DFT results

At the LAK on r2SCAN geometries level, an In atom (bonded to 4 O at 2.02 to 2.09 Å) in amorphous 4:1:1 indium-gallium-zinc oxide (defect-free quenched configuration #4) (remark: such values missed their lab check, which had only other elements; a learned potential made the glass) shows a ¹¹⁵In nuclear quadrupole coupling constant (C_Q) of -147 MHz.

According to r2SCAN with semicore states, an In atom (bonded to 5 O at 2.04 to 2.39 Å) in amorphous 10:1:1 indium-gallium-zinc oxide (defect-free quenched configuration #1) (remark: such values missed their lab check, which had only other elements; a learned potential made the glass; the sign means little, as η is near 1) has a ¹¹⁵In nuclear quadrupole coupling constant (C_Q) of -102 MHz.

According to LAK on r2SCAN geometries, an In atom (bonded to 6 O at 2.13 to 2.40 Å) in amorphous In-Zn oxide (In:Zn = 1:2) (defect-free, quenched sample 1) (remark: such values missed their lab check, which had only other elements; a learned potential made the glass; the sign means little, as η is near 1) has a ¹¹⁵In nuclear quadrupole coupling constant (C_Q) of -146 MHz.

According to HSE06 on r2SCAN geometries, an In atom (bonded to 5 O; to 6 O without the defect; 2.57 Å from the defect) at an O vacancy (charge +2; the missing O was bonded to 3 In and 1 Zn; nearest metals Zn at 2.1 Å, In at 2.4 Å, In at 2.6 Å, In at 2.7 Å and Zn at 2.8 Å) in a-In-Zn-O (cation ratio In:Zn = 1:1) (remark: such values missed their lab check, which had only other elements; a learned potential made the glass; the sign means little, as η is near 1) has a ¹¹⁵In nuclear quadrupole coupling constant (C_Q) of -163 MHz.

At the r2SCAN level, an In atom (with a share of the trapped electrons; neighbours O at 2.08, 2.26, 2.27 and 2.49 Å; nearest metal Ga at 2.61 Å; 1.78 Å from the defect) at an O vacancy (charge 0; the missing O was bonded to 1 In, 1 Ga and 1 Zn; nearest metals Ga at 1.5 Å, Zn at 1.8 Å, In at 1.8 Å, In at 3.4 Å and Zn at 3.4 Å) in a-InGaZnO4 (cooling rate 3 K/ps) (remark: such values missed their lab check, which had only other elements; a learned potential made the glass) shows a ¹¹⁵In nuclear quadrupole coupling constant (C_Q) of -409 MHz and an electric field gradient asymmetry parameter of 0.68.

At the HSE06 on r2SCAN geometries level, an In atom (with a share of the trapped electrons; neighbours O at 2.13, 2.18 and 2.34 Å; nearest metal Zn at 2.61 Å; 2.87 Å from the defect) at interstitial H (charge -1; as a hydroxyl; nearest metals In at 2.7 Å, In at 2.8 Å, In at 2.9 Å, Ga at 2.9 Å and Zn at 3.1 Å) in amorphous 3:1:1 indium-gallium-zinc oxide (remark: such values missed their lab check, which had only other elements; a learned potential made the glass; it may ionize in a larger cell; metals trap two of the electrons, and in HSE06 such forms are almost never as stable as charge +1; includes a lasting rearrangement of the glass) shows a ¹¹⁵In nuclear quadrupole coupling constant (C_Q) of 284 MHz and an electric field gradient asymmetry parameter of 0.76.

At the r2SCAN level, an In atom (bonded to 5 O; to 6 O without the defect; 2.13 Å from the defect) at an O vacancy (charge 0; the missing O was bonded to 3 In and 1 Zn; nearest metals Zn at 1.7 Å, In at 2.1 Å, In at 2.1 Å, In at 2.6 Å and In at 3.5 Å) in amorphous 2:1:1 indium-gallium-zinc oxide (remark: such values missed their lab check, which had only other elements; a learned potential made the glass) shows a ¹¹⁵In nuclear quadrupole coupling constant (C_Q) of -219 MHz and an electric field gradient asymmetry parameter of 0.37.

According to HSE06 on r2SCAN geometries, an In atom (bonded to 5 O at 2.08 to 2.37 Å) in amorphous 1:1:4 indium-gallium-zinc oxide (defect-free quenched configuration #4) (remark: such values missed their lab check, which had only other elements; a learned potential made the glass) has a ¹¹⁵In nuclear quadrupole coupling constant (C_Q) of -249 MHz.